## CoSCl [Pmmn]
r2SCAN+rVV10, averaged at 300 K results
average hole effective mass: 0.28 m₀

## La2BeSi3 [P-6m2]
DFT-r2SCAN results
crystal density: 4.90 g/cm3
cohesive energy Ec: 4.97 eV per atom
density of states at the Fermi level: 0.203 per eV per atom

## AgCuNa4Sb2 [C2/m]
r2SCAN+rVV10 results
V/N: 24.8 Å3/atom

## BaPdS2 [Cmcm], temperature: 300
PET-OMAD, anharmonic (SCPH), on a structure that the potential relaxed and DFT didn't results
minimum static SCPH frequency in the supercell at room temperature with a machine-learning interatomic potential: 24 cm^-1
lowest static phonon frequency among unit-cell-doubling modes at room temperature from SCPH using a machine-learning interatomic potential: 32 cm^-1
static SCPH frequency of the lowest zone-center optical mode (when polar) at room temperature using an MLIP: 52 cm^-1
anharmonicity measure σ^A at room temperature (SCPH, MLIP): 0.24
F_vib(300 K, SCPH, MLIP): -27.9 meV atom⁻¹
minimum T with no imaginary phonon modes (SCPH + MLIP): 0.0 K

## Ni2ScCaAs2 [P63/mmc]
DFT-r2SCAN results
crystal density: 5.70 g/cm3
energy relative to the most stable decomposition products: 22 meV atom⁻¹
cohesive energy Ec: 4.50 eV per atom
density of states at the Fermi level: 0.39 per eV per atom

## CaNa2SiS4 [Pc]
r2SCAN+rVV10 results
formation energy from the elements: -1.46 eV per atom

## Li2CaC [Fm-3m]
DFT-r2SCAN results
V/N: 12.0 Å3/atom

## PbIn [R-3m]
DFT-r2SCAN results
crystal density: 9.19 g/cm3
cohesive energy Ec: 2.59 eV per atom
density of states at the Fermi level: 0.45 per eV per atom